DFT results

Q: What does DFT-LDA give for Sr substituting for K in CsKO2 (space group C2/c) (1 in 8) (remark: doubtful: it includes the strain energy of another functional's geometry)?
A: The substitution energy is -0.15 eV.

Task: estimate the r2SCAN-L result for Al₂MgGeN₄ (space group I4̄2m).
Answer: mean electron effective mass 0.32 m_e